Calculated properties

Within r2SCAN, the (10-10) surface of NbIrIn in P-62m (6.7 Å film) is found to have a calculated band gap of 0.0 eV. CsHg2Te4Tl in I222 was studied in HSE06, where its calculated band gap equals 1.7 eV. CaCuRuSi2(100) surface in I-4m2 (9.9 Å thick film) was studied in HSE03, where its calculated band gap equals 0.0 eV. Sn4Ge3C in P-43m was studied in PBEsol, where its calculated band gap equals 0.0 eV. CuNiP2Sr in I-4m2 was studied in PBEsol+DMFT, where its calculated band gap equals 0.0 eV. CaRu4Sn6(001) surface in I-42m (9.8 Å thick film) was studied in PBEsol, where its calculated band gap equals 0.0 eV. Within LDA, Ge3Sc(001) surface in Cmcm (9.5 Å thick film) is found to have a calculated band gap of 0.0 eV. Within PBEsol, the (11-20) surface of SrZrPI in R3m (8.1 Å film) (remark: doubtful: the gap is so narrow that the bands may be crossed or inverted) is found to have a calculated band gap of 0.1 eV. CdCu2GeS4 in I-42m was studied in HSE06, where its calculated band gap equals 1.6 eV. As measured, CdCu2GeS4 (wurtz-stannite, Pmn21) has a band gap of 2.0 eV (300 K, average or recommended value). Within HSE06, GaMgNO in Pca2_1 is found to have a calculated band gap of 3.4 eV. antiperovskite GeOSr3(001) surface in Pnma (14.1 Å thick film) was studied in PBEsol+D3 (remark: doubtful: the cell's symmetry or starting geometry may have kept it from a lower structure), where its calculated band gap equals 0.3 eV. Within r2SCAN+rVV10, Co2Cu5(100) surface in Immm (3.7 Å thick film) is found to have a calculated band gap of 0.0 eV. Within HISS, CoFeNi(001) surface in Pnma (7.4 Å thick film) is found to have a calculated band gap of 0.0 eV. NdIrSi3 in I4mm was studied in HISS, where its calculated band gap equals 0.0 eV. Nb2Ta2Ti(110) surface in C2/m (4.3 Å thick film) was studied in HISS, where its calculated band gap equals 0.0 eV. Cu5Pd4(110) surface in I4/mmm (11.3 Å thick film) was studied in PBEsol, where its calculated band gap equals 0.0 eV. Ag3RbSe2 in P-3m1 was studied in HSE06, where its calculated band gap equals 2.7 eV. AuCuAlInTe4 in C2 was studied in vdW-DF3-opt2 (remark: doubtful: the gap is so narrow that the bands may be crossed or inverted), where its calculated band gap equals 0.1 eV. Lu2NbO8Ta in P2 was studied in HSE06@PBE, where its calculated band gap equals 5.6 eV. A (100)-oriented film of Ni2SnY2 (~7 Å thick, indexed on the ordered crystal's axes, outermost Ni replaced by Pt) was studied in BEEF-vdW, where its calculated band gap equals 0.0 eV. The (11-20) surface of Ti4GaGeN2 in P-6m2 (6.0 Å film) was studied in HSE06, where its calculated band gap equals 0.0 eV. Within AM05, Mg4S3Te in P-4m2 is found to have a calculated band gap of 1.7 eV. Au3GaSn in P2_1/m was studied in HSE12s+SOC, where its calculated band gap equals 0.0 eV. Within PBEsol+DMFT, FeGaGe(010) surface in Fddd (4.3 Å thick film) is found to have a calculated band gap of 0.0 eV.